Calculated properties

r2SCAN+SOC run on WRu2Ga (P4/mmm), Sn substituting for Ga, 1 in 8 finished: D(E) averaged from about 0.4 eV below to about 0.4 eV above E_F = 0.609 states/eV per atom
HISS run on Si2 Ta1 (P3₂12), Mo_{Ta}, 1 out of 9 finished: D(E) averaged from about 0.4 eV below to about 0.4 eV above E_F = 0.214 states/eV per atom
r2SCAN run on Ag2 Al1 Mo12 Pt1 (P2/m) finished: D(E) averaged from about 0.4 eV below to about 0.4 eV above E_F = 0.733 states/eV per atom
PBEsol run on Ni9 Ti1 Zr2 (P4/mmm), Zr_{Ni}[0] (site 3 of 4), cell size N_atoms = 48 (remark: doubtful: the average over energy may be far from the value at the Fermi level itself, and can even change the other way) finished: D(E) averaged from about 0.4 eV below to about 0.4 eV above E_F = 0.337 states/eV per atom
r2SCAN+D3(BJ) run on Pt1 Te1 (R-3m), I_{Te}, 1 out of 26 finished: D(E) averaged from about 0.4 eV below to about 0.4 eV above E_F = 0.419 states/eV per atom
BEEF-vdW run on Ir1 La1 N1 Si1 (P4/nmm), Al_{Si}, 1 out of 8 finished: D(E) averaged from about 0.4 eV below to about 0.4 eV above E_F = 0.353 states/eV per atom
PBEsol run on Ni9 Sb1 Ti2 (P4/mmm), Pb_{Sb}, 1 out of 4 finished: D(E) averaged from about 0.4 eV below to about 0.4 eV above E_F = 0.458 states/eV per atom
r2SCAN+rVV10 run on Mn4CuAl5 (P4/mmm), neutral Mn vacancy (site 2 of 2), 40-atom cell finished: D(E) averaged from about 0.4 eV below to about 0.4 eV above E_F = 0.434 states/eV per atom, spin polarization near the Fermi level = -21.37 %, cell spin magnetic moment = 41 Bohr magnetons, maximum site-projected spin moment = 3.193 Bohr magnetons
r2SCAN run on Al1 Ga1 Mg6 Pd2 (Pmm2) finished: D(E) averaged from about 0.4 eV below to about 0.4 eV above E_F = 0.344 states/eV per atom
LDA run on Cu6 Ge2 Y1 (P4/mmm), Hᵢ[0], cell size N_atoms = 36 finished: D(E) averaged from about 0.4 eV below to about 0.4 eV above E_F = 0.297 states/eV per atom
HSE06 run on Mo3WCr9 (R3m) finished: D(E) averaged from about 0.4 eV below to about 0.4 eV above E_F = 0.668 states/eV per atom, W₄Cr₉–Mo₄Cr₉ mixing energy (R-3m endmembers as reference) = 0.557 meV/atom
MS-B86bl run on Hf1 N3 Y2 (P-3m1) finished: D(E) averaged from about 0.4 eV below to about 0.4 eV above E_F = 0.182 states/eV per atom
r2SCAN+rVV10 run on Nb1 S2 Se2 W1 (P3m1), I_{Se} (site 3 of 4), 1 out of 16 (remark: doubtful: the cells may differ in a second way, such as a distortion that only some of them made, so their differences needn't come from the stated change) finished: D(E) averaged from about 0.4 eV below to about 0.4 eV above E_F = 0.316 states/eV per atom
TASK run on B1 Ga2 Mn1 Ti1 Y2 (Cm) finished: D(E) averaged from about 0.4 eV below to about 0.4 eV above E_F = 0.478 states/eV per atom, spin polarization near the Fermi level = 3.47 %, maximum site-projected spin moment = 3.707 Bohr magnetons
r2SCAN run on Al2 Cu1 Pd1 (Fm-3m), Au_{Pd}, 1 out of 8 finished: D(E) averaged from about 0.4 eV below to about 0.4 eV above E_F = 0.194 states/eV per atom
MS0 run on Nb1 Se2 (P-6m2) finished: D(E) averaged from about 0.4 eV below to about 0.4 eV above E_F = 0.729 states/eV per atom
PBEsol run on Ir1 Ta7 (Pm-3), V_{Ta}[0] (14-fold site), cell size N_atoms = 32 finished: D(E) averaged from about 0.4 eV below to about 0.4 eV above E_F = 0.876 states/eV per atom
r2SCAN-L run on Cu3 In4 Ni5 (P2/m) finished: D(E) averaged from about 0.4 eV below to about 0.4 eV above E_F = 0.515 states/eV per atom
PBEsol run on Co1 Ni2 Pt1 (P4/mmm), Fe_{Ni}, 12.5% Fe substitution finished: D(E) averaged from about 0.4 eV below to about 0.4 eV above E_F = 1.258 states/eV per atom, spin polarization near the Fermi level = -57.40 %, cell spin magnetic moment = 16.46 Bohr magnetons, maximum site-projected spin moment = 2.784 Bohr magnetons
WC run on Hf2 N1 Ta1 Ti1 (P4/mmm), Nb_{Hf}, 1 out of 12 finished: D(E) averaged from about 0.4 eV below to about 0.4 eV above E_F = 0.752 states/eV per atom
PBEsol run on Au4 Ca1 Cd2 (I4/mmm) finished: D(E) averaged from about 0.4 eV below to about 0.4 eV above E_F = 0.312 states/eV per atom
r2SCAN+SOC run on Ca3Au8Sn3 (P-1), neutral Au vacancy (10-fold site), 28-atom cell finished: D(E) averaged from about 0.4 eV below to about 0.4 eV above E_F = 0.367 states/eV per atom
r2SCAN run on Au1 Ga1 Zr4 (P4/mcc) finished: D(E) averaged from about 0.4 eV below to about 0.4 eV above E_F = 1.111 states/eV per atom
LDA run on Ni11 Si1 Y1 (C2/m), V_{Ni}[0] (next to 8 Ni and 2 Si), cell size N_atoms = 26 finished: D(E) averaged from about 0.4 eV below to about 0.4 eV above E_F = 1.629 states/eV per atom, spin polarization near the Fermi level = -9.36 %, cell spin magnetic moment = 1.9 Bohr magnetons, maximum site-projected spin moment = 0.138 Bohr magnetons